* Mg5Bi4Y15AsSe15 (space group Pmm2, #25), (001)-oriented surface: r²SCAN+rVV10 surface energy σ 0.55 J/m²
* ZnSi2PN5 (space group Cm), (010) surface: DFT-r2SCAN surface energy σ 1.78 J/m²
* Au3GdO6 (space group P-3m1, #164), (0001)-oriented surface: DFT-r2SCAN surface energy σ 0.69 J/m²
* Fe2Se3S (space group P21, #4), (21-1)-oriented surface, nonmagnetic calculation: r²SCAN+rVV10 surface energy σ 1.08 J/m²
* Sr4Ga8Ge15 (space group R3), (01-12) surface: r²SCAN+rVV10 surface energy σ 0.93 J/m²
* TlAgTe (space group Pnma), (201) surface: r²SCAN+rVV10 surface energy σ 0.41 J/m²
* GaBa2PSe2 (space group Pnma, #62), (013)-oriented surface: DFT-r2SCAN surface energy σ 0.40 J/m²
* Co4Sn3Ge3Te6 (space group R-3), (10-11) surface, no spin: DFT-r2SCAN surface energy σ 0.69 J/m²
* TiPtBa2O6 (space group Fm-3m, #225), (110)-oriented surface: DFT-r2SCAN surface energy σ 1.45 J/m²
* CsCuGeTe3 (space group P4cc), (201) surface: DFT-r2SCAN (remark: perhaps lowered by a distortion) surface energy σ 0.18 J/m²
* Hf2Zr6Ta2O21 (space group Ima2), (101) surface: DFT-r2SCAN surface energy σ 1.72 J/m²
* SnSi2N2 (space group Cmc21, #36), (100)-oriented surface: DFT-r2SCAN surface energy σ 1.64 J/m²
* Be2AsN3 (space group Imm2), (100) surface: DFT-r2SCAN surface energy σ 2.01 J/m²
* PdBiLa4Se3 (space group R3m, #160), (10-11)-oriented surface: r²SCAN+rVV10 surface energy σ 0.67 J/m²
* BeTa2B2 (space group P4/mbm, #127), (310)-oriented surface: DFT-r2SCAN surface energy σ 2.71 J/m²
* InCdHgAgS4 (space group I-4, #82), (103)-oriented surface: r²SCAN+rVV10 surface energy σ 0.59 J/m²
* TiBeSi (space group P63/mmc), (20-23) surface: DFT-r2SCAN surface energy σ 2.14 J/m²
* half-Heusler NiHfSi, (110)-oriented surface, nonmagnetic calculation: DFT-r2SCAN surface energy σ 2.52 J/m²
* Nb3O7F (space group Cm), (100) surface: DFT-r2SCAN surface energy σ 0.33 J/m²
* Th2Sr2As3P (space group R-3m, #166), (01-12)-oriented surface: r²SCAN+rVV10 surface energy σ 0.78 J/m²
* Zn3PrP3 (space group P63/mmc, #194), (10-10)-oriented surface: DFT-r2SCAN surface energy σ 0.68 J/m²
* Co7Pt (space group Fm-3m), (331) surface: DFT-r2SCAN surface energy σ 2.40 J/m²
* Cu6Ge19O32 (space group P2/m, #10), (001)-oriented surface: DFT-r2SCAN surface energy σ 0.39 J/m²
* Al2Ir2OsGe5 (space group I4/mmm, #139), (111)-oriented surface: DFT-r2SCAN surface energy σ 1.29 J/m²
* Cu3LaSr2O7 (space group Pmmm, #47), (101)-oriented surface: DFT-r2SCAN surface energy σ 0.91 J/m²
* IrBO3 (space group P63/m, #176), (11-21)-oriented surface: DFT-r2SCAN surface energy σ 1.20 J/m²
* CoFeB (space group Fmmm, #69), (031)-oriented surface: DFT-r2SCAN surface energy σ 2.82 J/m²
* CuAsTeSe (space group P21/m, #11), (001)-oriented surface: DFT-r2SCAN surface energy σ 0.09 J/m²
* CdAuAg3Ba (space group P-6m2, #187), (11-21)-oriented surface: DFT-r2SCAN surface energy σ 0.67 J/m²
* Be2Ga3BO8 (space group R3), (02-21) surface: DFT-r2SCAN surface energy σ 1.42 J/m²
* Ag2Mg5Sb4 (space group I-4, #82), (112)-oriented surface: DFT-r2SCAN surface energy σ 0.43 J/m²
* Zr4O5N2 (space group Cc), (11-1) surface: DFT-r2SCAN surface energy σ 1.14 J/m²